r²SCAN+rVV10 run on Pnma IrSi(011) on Fm-3m Au(111) finished: W_sep = 2.44 J m-2, minimum atom–atom distance between film and substrate = 2.39 Å, junction contact potential = -0.417 eV
r²SCAN run on amorphous ZrO2 with a Ca3Pt metal gate (remark: a learned potential made the glass; this method failed a lab check: effective work function on HfO₂) finished: metal gate effective work function = 3.51 eV
r²SCAN+rVV10 run on 1L-CaFI/1L-WSeTe finished: binding energy between the layers = 12.7 meV Å⁻², d_interlayer = 3.92 Å, interfacial dipole = -0.0606 eV
r²SCAN+rVV10 run on IrO2(100) (P4_2/mnm)/Ga2O3(10-11) (R-3c) interface (remark: this method failed a lab check: work of separation) finished: W_sep = 2.46 J m-2
r²SCAN+rVV10 run on CuBSe2(101) (I-42d)/ZnO(11-20) (P6_3mc) interface finished: W_sep = 1.05 J m-2, minimum atom–atom distance between film and substrate = 1.94 Å, interfacial dipole = 0.0215 eV
r²SCAN+rVV10 run on Fm-3m AgCl(100) on P63/mmc WSe2(0001) finished: W_sep = 0.448 J m-2, minimum atom–atom distance between film and substrate = 3.25 Å, interfacial dipole = 0.606 eV
r²SCAN+rVV10 run on Ti2N(111) covered by Mo(110) finished: W_sep = 3.74 J m-2, adhesion work (no more than twice the surface energy of the metal) = 3.74 J m-2, contact angle = 83.8 degrees, vertical distance across the interface = 2.12 Å
r²SCAN+rVV10 run on α-In2Se3 monolayer (tetrahedral In down)/Al(111) interface finished: ideal work of separation (unrelaxed) = 0.329 J m-2, out-of-plane spacing between the 2D layer and the electrode = 3.33 Å, WF of the contact = 4.15 eV, vacuum level with the sheet relative to that without it = 1.39 eV
r²SCAN+rVV10 run on R3m MoS2(0001) on Fd-3m Si(111), fit 2 finished: minimum atom–atom distance between film and substrate = 2.43 Å
r²SCAN+rVV10 run on Ru(0001) on KCl(110) (rock salt structure) (remark: this method failed a lab check: a work of adhesion's change between two substrates) finished: W_sep = 0.540 J m-2, adhesion work (no more than twice the surface energy of the metal) = 0.535 J m-2, contact angle = 147 degrees
r²SCAN run on r-Al2Ti finished: formation energy per atom = -0.47 eV per atom
r²SCAN+rVV10 run on AlB2(10-12) (P6/mmm)/YVO4(100) (I4_1/amd) interface finished: minimum atom–atom distance between film and substrate = 1.82 Å, interfacial dipole = 0.403 eV
r²SCAN+rVV10 run on P21/m Ir4Si5(001) on Fm-3m Au(110), fit 4 finished: W_sep = 2.62 J m-2, minimum atom–atom distance between film and substrate = 2.33 Å, junction contact potential = -0.649 eV
r²SCAN+rVV10 run on HfN(001) covered by Tl(0001) finished: W_sep = 1.35 J m-2, adhesion work (no more than twice the surface energy of the metal) = 0.938 J m-2, contact angle = 0 degrees, vertical distance across the interface = 2.91 Å
HSE06 with r²SCAN's spin-orbit shift run on Mg(OH)2 on In2Se3-tet finished: computed band gap of In2Se3-tet = 1.50 eV, computed band gap of Mg(OH)2 = 4.69 eV
r²SCAN+rVV10 run on P-3m1 PtSe2(0001) on P-3m1 TiTe2(0001) finished: W_sep = 0.388 J m-2, minimum atom–atom distance between film and substrate = 3.59 Å, junction contact potential = -0.0552 eV
r²SCAN+rVV10 run on ZnSe(100) (F-43m)/BaSrTi2O6(110) (I4mm) [perovskite (100)] interface, lattice match 2 finished: W_sep = 1.12 J m-2, minimum atom–atom distance between film and substrate = 1.93 Å, interfacial dipole = 0.220 eV
r²SCAN+rVV10 with HSE06 band edges run on CuInS2(103) (I-42d)/Ca3V2O8(201) (C2/m) heterostructure finished: valence-band edge of CuInS2 above that of Ca3V2O8 = 3.00 eV, conduction-band edge of CuInS2 above that of Ca3V2O8 = -0.818 eV
r²SCAN run on Hf2NZn (space group Cmcm) finished: formation energy per atom = -1.09 eV per atom
r²SCAN+rVV10 with HSE06 band edges run on ScPtSb(110) (F-43m)/GaP(110) (F-43m) heterostructure finished: valence-band edge of ScPtSb above that of GaP = 1.24 eV, conduction-band edge of ScPtSb above that of GaP = -0.192 eV
r²SCAN+rVV10 run on TiSi2(010) (Cmcm)/Ca3BiN(100) (Pm-3m) interface finished: minimum atom–atom distance between film and substrate = 1.84 Å, interfacial dipole = 2.20 eV
r²SCAN+rVV10 run on Ca2ZnN2(001) (I4/mmm)/GaSb(110) (F-43m) interface finished: W_sep = 0.664 J m-2, minimum atom–atom distance between film and substrate = 1.93 Å, interfacial dipole = -2.12 eV
r²SCAN+rVV10 run on ZrGeO4(001) (I4_1/a)/ScAlN2(010) (Pmc2_1) [wurtzite (10-10)] interface, lattice match 2 finished: W_sep = 2.11 J m-2, minimum atom–atom distance between film and substrate = 1.84 Å, interfacial dipole = 2.08 eV
r²SCAN+rVV10 run on LaRu2(110) (Fd-3m)/Si(110) (Fd-3m) interface, lattice match 2 (remark: this method failed a lab check: work of separation) finished: W_sep = 3.98 J m-2
r²SCAN+rVV10 run on MgCl2 on BiOI finished: binding energy between the layers = 9.49 meV Å⁻², d_interlayer = 3.64 Å, interfacial dipole = -0.0449 eV
r²SCAN+rVV10 run on NbP(101) (I4_1md)/Ba3As2O8(0001) (R-3m) interface (remark: this method failed a lab check: work of separation) finished: W_sep = 0.334 J m-2
r²SCAN+rVV10 with HSE06 band edges run on 1L-GaTe/1L-ZrNI finished: conduction-band edge of GaTe above that of ZrNI = 0.727 eV
r²SCAN+rVV10 run on NbGe2(10-10) (P6_222)/HfZrO4(101) (P-1) [baddeleyite (-101)] interface finished: minimum atom–atom distance between film and substrate = 2.07 Å, interfacial dipole = 0.286 eV
r²SCAN+rVV10 run on SrF2(111) (Fm-3m)/BaSnO3(100) (Pm-3m) interface, lattice match 3 finished: W_sep = 0.747 J m-2, minimum atom–atom distance between film and substrate = 2.10 Å, interfacial dipole = -0.291 eV
r²SCAN+rVV10 with HSE06 band edges run on Ba2MgWO6(110) (Fm-3m)/MgB7(010) (Imma) heterostructure finished: valence-band edge of Ba2MgWO6 above that of MgB7 = -3.09 eV, conduction-band edge of Ba2MgWO6 above that of MgB7 = -0.954 eV
r²SCAN+rVV10 with HSE06 band edges run on Immm LiC(011) on Cc Cu2GeS3(010) finished: valence-band edge of LiC above that of Cu2GeS3 = -2.99 eV, conduction-band edge of LiC above that of Cu2GeS3 = 0.419 eV
r²SCAN+rVV10 run on Au(111) (Fm-3m)/Bi2Ti4O11(20-1) (C2/c) interface, lattice match 2 finished: minimum atom–atom distance between film and substrate = 2.27 Å, interfacial dipole = 0.749 eV